Calculated properties

r²SCAN with HSE06's shift run on amorphous Ge41As21Te22Se16 (remark: a learned potential made the glass; this method failed a lab check: Tauc gap, between like materials) finished: calculated Tauc gap = 0.631 eV
r²SCAN with HSE06's shift run on a-S-Te-In (21 at.% Te and 13 at.% In, balance S) finished: calculated Tauc gap = 1.247 eV, refractive index at 1550 nm = 2.695
r²SCAN+U with HSE06's shift run on amorphous Si59La27Al14 oxynitride with 18% N (remark: a learned potential made the glass) finished: calculated Tauc gap = 5.209 eV, refractive index at 633 nm = 1.785
r²SCAN with HSE06's shift run on a-InTe9 finished: calculated Tauc gap = 0.708 eV, refractive index at 1550 nm = 4.522